Calculations on a (100) slab of TiSi2-type Al2Ru (film 10.6 angstroms in thickness) with PBEsol yield a surface energy σ of 2.60 J/m².
With r2SCAN+SOC, we obtain for a (100) slab of gadolinium copper germanide (GdCu2Ge2) (space group No. 139) (film 6.0 angstroms in thickness) (remark: doubtful: it includes the strain energy of another functional's geometry) a surface energy σ of 1.52 J/m².
Calculations on a (110) slab of lanthanum iron carbide (La3FeC3) (space group No. 63) (film 13.4 angstroms in thickness) with r²SCAN (remark: doubtful) yield a surface energy σ of 1.53 J/m².
With PBEsol, we obtain for the (010) surface of YNbO4 (space group P2/c) (5.4 Å film) a surface energy σ of 1.43 J/m².
Calculations on a (100) slab of intermetallic Co4Ni (space group No. 12) (film 7.1 angstroms in thickness) with vdW-DF2 (remark: doubtful: it includes the strain energy of another functional's geometry) yield a surface energy σ of 2.01 J/m².
With PET-OMat-S (machine-learned potential), we obtain for a (100) slab of tantalum aluminum boride (TaAlB) (space group No. 63) (film 4.9 angstroms in thickness) a surface energy σ of 2.63 J/m².
With HSE06, we obtain for the (10-10) surface of FeAl6Ge2 (space group P-62m) (11.7 Å film) (remark: doubtful: it includes the strain energy of another functional's geometry) a surface energy σ of 0.70 J/m².
With SG4, we obtain for a (0001) slab of intermetallic Ag3InGa3 (space group No. 194) (film 7.1 angstroms in thickness) (remark: doubtful: it includes the strain energy of another functional's geometry) a surface energy σ of 0.63 J/m².
With PBEsol, we obtain for a (010) slab of HgISbTe (space group No. 8) (film 6.4 angstroms in thickness) a surface energy σ of 0.39 J/m².
Calculations on a (11-20) slab of Br6GeRbSc (space group No. 149) (film 7.0 angstroms in thickness) with PET-MAD-S 1.6+D3(BJ) (machine-learned potential) yield a surface energy σ of 0.16 J/m².
Calculations on a (100) slab of lanthanum rhodium palladium phosphide (LaRhPdP2) (space group No. 129) (film 8.4 angstroms in thickness) with TM (remark: doubtful: it includes the strain energy of another functional's geometry) yield a surface energy σ of 1.45 J/m².
With r²SCAN, we obtain for a (100) slab of yttrium iron germanide (YFe4Ge2) (space group No. 136) (film 10.7 angstroms in thickness) (remark: doubtful: it includes the strain energy of another functional's geometry) a surface energy σ of 1.78 J/m².
Calculations on a (010) slab of BrFr2N2 (space group No. 12) (film 7.4 angstroms in thickness) with PBEsol yield a surface energy σ of 0.15 J/m².
Calculations on the (110) surface of MoNiAu2 (space group P4mm) (7.8 Å film) with HSE12 (remark: doubtful: it includes the strain energy of another functional's geometry) yield a surface energy σ of 1.49 J/m².
With HSE06, we obtain for the (110) surface of Nb2Ti3C5 (space group C2/m) (8.7 Å film) (remark: doubtful: it includes the strain energy of another functional's geometry) a surface energy σ of 3.77 J/m².
Calculations on a (110) slab of intermetallic NiAl4 (space group No. 139) (film 5.9 angstroms in thickness) with optB86b-vdW (remark: doubtful: it includes the strain energy of another functional's geometry) yield a surface energy σ of 1.43 J/m².
With PET-OMat-S (machine-learned potential), we obtain for a (110) slab of intermetallic RhNi4 (space group No. 87) (film 11.9 angstroms in thickness) a surface energy σ of 2.37 J/m².
Calculations on the (010) surface of CsAsH2 (space group Cm) (11.9 Å film) with PBEsol yield a surface energy σ of 0.16 J/m².
With LDA, we obtain for the (11-20) surface of LaNi2Ga (space group R-3m) (12.4 Å film) (remark: doubtful: it includes the strain energy of another functional's geometry) a surface energy σ of 1.60 J/m².
With rMS-RPBEl, we obtain for a (10-11) slab of strontium oxide (SrO) (space group No. 194) (film 11.9 angstroms in thickness) (remark: doubtful: it includes the strain energy of another functional's geometry) a surface energy σ of 0.88 J/m².
With BLYP, we obtain for a (001) slab of intermetallic Pd8AuIn2 (space group No. 71) (film 12.0 angstroms in thickness) (remark: doubtful: it includes the strain energy of another functional's geometry) a surface energy σ of 0.90 J/m².
With PBEsol, we obtain for the (10-10) surface of YSc2Pd4In (space group R-3m) (4.0 Å film) a surface energy σ of 1.41 J/m².
Calculations on a (10-10) slab of magnesium copper phosphide (MgCuP) (space group No. 186) (film 3.4 angstroms in thickness) with r2SCAN+rVV10 yield a surface energy σ of 1.34 J/m².
With HSE12, we obtain for the (11-20) surface of Na4AgI5 (space group R-3m) (6.7 Å film) (remark: doubtful: it includes the strain energy of another functional's geometry) a surface energy σ of 0.20 J/m².
With HISS, we obtain for a (100) slab of NSb2Sr4 (space group No. 139) (film 7.5 angstroms in thickness) (remark: doubtful: it includes the strain energy of another functional's geometry) a surface energy σ of 0.64 J/m².
With PBEsol+D3, we obtain for a (110) slab of intermetallic Mg3Zn2In (space group No. 123) (film 4.6 angstroms in thickness) (remark: doubtful: it includes the strain energy of another functional's geometry) a surface energy σ of 1.08 J/m².
Calculations on a (001) slab of intermetallic Pt4Cu5Al (space group No. 2) (film 11.5 angstroms in thickness) with HSEsol (remark: doubtful: it includes the strain energy of another functional's geometry) yield a surface energy σ of 2.04 J/m².
Calculations on a (110) slab of intermetallic WRh (space group No. 123) (film 9.7 angstroms in thickness) with MS-PBEl (remark: doubtful: it includes the strain energy of another functional's geometry) yield a surface energy σ of 3.39 J/m².
Calculations on the (0001) surface of Mn2Fe2Co (space group R-3m) (9.9 Å film) with PBEsol yield a surface energy σ of 3.01 J/m².
Calculations on a (11-20) slab of intermetallic BaCuZn2 (space group No. 166) (film 6.4 angstroms in thickness) with r2SCAN+SOC (remark: doubtful: it includes the strain energy of another functional's geometry) yield a surface energy σ of 0.77 J/m².
Calculations on the (100) surface of IrB2 (space group Pmmn) (6.3 Å film) with TM yield a surface energy σ of 2.28 J/m².
With optB88-vdW, we obtain for the (001) surface of Ag2ClF2 (space group Fddd) (7.1 Å film) a surface energy σ of 0.40 J/m².